Computed values

compound & symmetry & case & method & result \\
\hline
Cd4HgS5 & R3m & - & PBEsol+D3(BJ) & electron effective mass 0.08 mₑ \\
Cd$_4$Zn$_4$Se$_3$Te$_5$ & Pm, monoclinic & - & PBEsol & computed bandgap energy 0.5 eV \\
Heusler Co2FeGe & Fm-3m & (110) surface, 4.0 Å film & PBEsol & magnetic moment per atom 1.3 μB per atom \\
TaAs$_2$(100) & C2/m, monoclinic & 12.2 Å thin film & r2SCAN & average nearest-neighbor distance ⟨d$_{NN}$⟩ 2.607 angstrom; slab thickness between the outermost nuclei 10.81 angstrom; min. internuclear distance 2.502 angstrom \\